Crystal & Space group & Case & Method & Remark & Result \\
\hline
CoNi2Cu & P4mm & - & PET-OMat-S (machine-learned potential) & - & ΔE$_{f}$ 0.05 eV atom⁻¹ \\
Bi$_{3}$Sb$_{3}$Se$_{4}$Te$_{5}$ & #1 & neutral Te-on-Se antisite defect (next to 1 Bi and 2 Sb), 30-atom cell & r2SCAN+D3(BJ) & - & average outward breathing displacement of the defect's nearest neighbours 0.034 angstrom; maximum host-atom displacement Δr$_{max}$ 0.049 angstrom \\
Al$_{2}$NP & #160 & N-site O, 1 in 7 & r2SCAN & doubtful: the result may have an error that comes from the set-up or the analysis & mean dopant–neighbour distance over the 4 closest atoms 2.185 angstrom \\
PbSnI$_{6}$ & #146 & atomically thin sheet, 2 layers & HSE06@PBE & - & theoretical E$_{g}$^dir 1.525 eV \\